DFT results

crystal  symmetry  theory  remark  formation energy from the elements [eV per atom]
BiSb$_3$S$_6$  P2$_1$/m, No. 11  PBEsol+D3(BJ)  doubtful: it includes the strain energy of another functional's geometry  -0.39
Au$_4$In$_3$Sn$_3$  P3m1, No. 156  r2SCAN  -  -0.20
IrCo$_4$Ni$_2$  R3m, No. 160  r2SCAN  -  0.05
Y3PTe2  P-3m1  AM05  doubtful: it includes the strain energy of another functional's geometry  -1.54
CaGe2O5  Pbam  LDA  doubtful: it includes the strain energy of another functional's geometry  -2.49
Cu3AgCd2Sn2Se8  C2  WC  doubtful: it includes the strain energy of another functional's geometry  -0.26
Ag$_4$Hg$_2$SeSI$_4$  Cm, No. 8  PBEsol  -  -0.30
BaAg$_4$Zn$_4$  I4/m, No. 87  HSE06  doubtful: it includes the strain energy of another functional's geometry  -0.10
Ga$_4$Al$_2$P$_4$SbAs  Cmmm, No. 65  r2SCAN  -  -0.02
Ir$_2$CoAl  P3m1, No. 156  mBEEF  doubtful: it includes the strain energy of another functional's geometry  -0.19
Mn$_3$Cr$_4$Fe$_3$CoSi$_5$  R3m, No. 160  PBEsol  doubtful  -0.35
Co2NiPtCu6  Pm  r2SCAN+rVV10  doubtful: it includes the strain energy of another functional's geometry  0.02